[r²SCAN] Si segregated to the Σ11 (332)[11̄0] symmetric tilt GB in face-centred cubic Al, substituting for Al, 2.67 solute atoms per nm²: minimum Si-Al distance = 2.56 Å, shortest Si–Si interatomic distance = 2.82 Å, increase in normal expansion over the pure, solute-free grain boundary = -0.11 Å